Computed values

r²SCAN gives HfSr<sub>2</sub>O<sub>4</sub> (P4<sub>2</sub>/ncm, no. 138) a rms displacement along one axis at 0 K (Sr) of 0.041 Å, a rms displacement along one axis at 0 K (Hf) of 0.027 Å and a rms displacement along one axis at 0 K (O) of 0.062 Å.

r²SCAN predicts that Cu2O (I41/amd) has a rms displacement along one axis at 0 K (Cu) of 0.053 Å and a rms displacement along one axis at 0 K (O) of 0.063 Å.

r²SCAN gives IrGe<sub>4</sub> (P3<sub>1</sub>21, no. 152) a rms displacement along one axis at 0 K (Ir) of 0.027 Å and a rms displacement along one axis at 0 K (Ge) of 0.041 Å.

r2SCAN+rVV10 gives GdTlTe<sub>2</sub> (R-3m, no. 166) a rms displacement along one axis at 0 K (Tl) of 0.046 Å, a rms displacement along one axis at 0 K (Gd) of 0.038 Å and a rms displacement along one axis at 0 K (Te) of 0.040 Å.

r2SCAN+rVV10 gives CdBeTe2 (Pna21) a rms displacement along one axis at 0 K (Cd) of 0.046 Å, a rms displacement along one axis at 0 K (Be) of 0.072 Å and a rms displacement along one axis at 0 K (Te) of 0.039 Å.

r2SCAN+rVV10 predicts that YPO4·2H2O (C2/c) has a rms displacement along one axis at 0 K (Y) of 0.036 Å, a rms displacement along one axis at 0 K (H) of 0.135 Å, a rms displacement along one axis at 0 K (P) of 0.041 Å and a rms displacement along one axis at 0 K (O) of 0.063 Å.

r2SCAN+rVV10 gives PaSr<sub>2</sub>Cs<sub>3</sub>S<sub>6</sub> (C2/m, no. 12) a rms displacement along one axis at 0 K (Cs) of 0.048 Å, a rms displacement along one axis at 0 K (Sr) of 0.044 Å, a rms displacement along one axis at 0 K (Pa) of 0.030 Å and a rms displacement along one axis at 0 K (S) of 0.055 Å.

r2SCAN+U predicts that YBi2FeO6 (R3) has a rms displacement along one axis at 0 K (Y) of 0.036 Å, a rms displacement along one axis at 0 K (Bi) of 0.034 Å, a rms displacement along one axis at 0 K (Fe) of 0.040 Å and a rms displacement along one axis at 0 K (O) of 0.061 Å.

r²SCAN predicts that Sc2InS4 (Fd-3m) has a rms displacement along one axis at 0 K (Sc) of 0.050 Å, a rms displacement along one axis at 0 K (In) of 0.041 Å and a rms displacement along one axis at 0 K (S) of 0.053 Å.

r²SCAN gives CoGe<sub>2</sub> (cobalt digermanide) (Cmce, no. 64) a rms displacement along one axis at 0 K (Co) of 0.040 Å and a rms displacement along one axis at 0 K (Ge) of 0.039 Å.

r²SCAN predicts that Ir<sub>2</sub>Bi<sub>4</sub>O<sub>11</sub> (P-1, no. 2) has a rms displacement along one axis at 0 K (Bi) of 0.031 Å, a rms displacement along one axis at 0 K (Ir) of 0.026 Å and a rms displacement along one axis at 0 K (O) of 0.058 Å.

r2SCAN+U gives NiGeSbO<sub>6</sub> (P-31c, no. 163) a rms displacement along one axis at 0 K (Ni) of 0.041 Å, a rms displacement along one axis at 0 K (Ge) of 0.035 Å, a rms displacement along one axis at 0 K (Sb) of 0.030 Å and a rms displacement along one axis at 0 K (O) of 0.053 Å.

r²SCAN gives CeScSi-type TiGdGe a rms displacement along one axis at 0 K (Gd) of 0.033 Å, a rms displacement along one axis at 0 K (Ti) of 0.045 Å and a rms displacement along one axis at 0 K (Ge) of 0.040 Å.

r2SCAN+rVV10 predicts that CaBa<sub>3</sub>S<sub>4</sub> (Cmmm, no. 65) has a rms displacement along one axis at 0 K (Ba) of 0.039 Å, a rms displacement along one axis at 0 K (Ca) of 0.056 Å and a rms displacement along one axis at 0 K (S) of 0.057 Å.

r²SCAN gives Ca1 O1 Se2 V1 (C2/m) a rms displacement along one axis at 0 K (Ca) of 0.052 Å, a rms displacement along one axis at 0 K (V) of 0.047 Å, a rms displacement along one axis at 0 K (O) of 0.057 Å and a rms displacement along one axis at 0 K (Se) of 0.042 Å.

r²SCAN predicts that Os<sub>2</sub>USi<sub>2</sub> (I4/mmm, no. 139) has a rms displacement along one axis at 0 K (U) of 0.029 Å, a rms displacement along one axis at 0 K (Os) of 0.027 Å and a rms displacement along one axis at 0 K (Si) of 0.043 Å.

r2SCAN+rVV10 predicts that CuCsS<sub>4</sub> (P2<sub>1</sub>2<sub>1</sub>2<sub>1</sub>, no. 19) has a rms displacement along one axis at 0 K (Cs) of 0.050 Å, a rms displacement along one axis at 0 K (Cu) of 0.052 Å and a rms displacement along one axis at 0 K (S) of 0.058 Å.

r²SCAN predicts that SnSiO<sub>3</sub> (P2/c, no. 13) has a rms displacement along one axis at 0 K (Sn) of 0.041 Å, a rms displacement along one axis at 0 K (Si) of 0.042 Å and a rms displacement along one axis at 0 K (O) of 0.061 Å.

r²SCAN predicts that Ga<sub>5</sub>Co<sub>4</sub>Mn (P4/mmm, no. 123) has a rms displacement along one axis at 0 K (Mn) of 0.043 Å, a rms displacement along one axis at 0 K (Co) of 0.041 Å and a rms displacement along one axis at 0 K (Ga) of 0.038 Å.

r2SCAN+rVV10 predicts that Bi<sub>2</sub>Se<sub>2</sub>S (R-3m, no. 166) has a rms displacement along one axis at 0 K (Bi) of 0.037 Å, a rms displacement along one axis at 0 K (Se) of 0.045 Å and a rms displacement along one axis at 0 K (S) of 0.058 Å.

r²SCAN predicts that AlCr3VS8 (R3m) has a rms displacement along one axis at 0 K (Al) of 0.049 Å, a rms displacement along one axis at 0 K (Cr) of 0.042 Å, a rms displacement along one axis at 0 K (V) of 0.045 Å and a rms displacement along one axis at 0 K (S) of 0.048 Å.

r²SCAN gives InPO<sub>4</sub> (indium(III) phosphate) (Pnma, no. 62) a rms displacement along one axis at 0 K (In) of 0.036 Å, a rms displacement along one axis at 0 K (P) of 0.039 Å and a rms displacement along one axis at 0 K (O) of 0.057 Å.

r²SCAN predicts that Pt2AlCrO8 (Immm) has a rms displacement along one axis at 0 K (Pt) of 0.023 Å, a rms displacement along one axis at 0 K (Al) of 0.043 Å, a rms displacement along one axis at 0 K (Cr) of 0.035 Å and a rms displacement along one axis at 0 K (O) of 0.050 Å.

r²SCAN predicts that AuAg<sub>3</sub>Te<sub>2</sub> (I4<sub>1</sub>32, no. 214) has a rms displacement along one axis at 0 K (Ag) of 0.055 Å, a rms displacement along one axis at 0 K (Au) of 0.046 Å and a rms displacement along one axis at 0 K (Te) of 0.045 Å.

r²SCAN predicts that δ-SnAu has a rms displacement along one axis at 0 K (Au) of 0.039 Å and a rms displacement along one axis at 0 K (Sn) of 0.042 Å.

r2SCAN+U gives RuSnCrO<sub>6</sub> (P4<sub>2</sub>nm, no. 102) a rms displacement along one axis at 0 K (Cr) of 0.036 Å, a rms displacement along one axis at 0 K (Sn) of 0.030 Å, a rms displacement along one axis at 0 K (Ru) of 0.029 Å and a rms displacement along one axis at 0 K (O) of 0.053 Å.

r²SCAN gives Ir<sub>2</sub>CaP<sub>2</sub> (P3<sub>2</sub>21, no. 154) a rms displacement along one axis at 0 K (Ca) of 0.053 Å, a rms displacement along one axis at 0 K (Ir) of 0.029 Å and a rms displacement along one axis at 0 K (P) of 0.043 Å.

r²SCAN predicts that Ga2S3 (Imm2) has a rms displacement along one axis at 0 K (Ga) of 0.044 Å and a rms displacement along one axis at 0 K (S) of 0.053 Å.

r²SCAN predicts that Sm3Si6N11 (P4bm) has a rms displacement along one axis at 0 K (Sm) of 0.031 Å, a rms displacement along one axis at 0 K (Si) of 0.038 Å and a rms displacement along one axis at 0 K (N) of 0.052 Å.

r2SCAN+U gives RhNiBO<sub>5</sub> (P-1, no. 2) a rms displacement along one axis at 0 K (Ni) of 0.040 Å, a rms displacement along one axis at 0 K (Rh) of 0.029 Å, a rms displacement along one axis at 0 K (B) of 0.051 Å and a rms displacement along one axis at 0 K (O) of 0.051 Å.

r2SCAN+rVV10 predicts that GaSCl (Pmn2<sub>1</sub>, no. 31) has a rms displacement along one axis at 0 K (Ga) of 0.046 Å, a rms displacement along one axis at 0 K (S) of 0.051 Å and a rms displacement along one axis at 0 K (Cl) of 0.065 Å.

r²SCAN predicts that CuPSe (Pnma, no. 62) has a rms displacement along one axis at 0 K (Cu) of 0.049 Å, a rms displacement along one axis at 0 K (P) of 0.050 Å and a rms displacement along one axis at 0 K (Se) of 0.042 Å.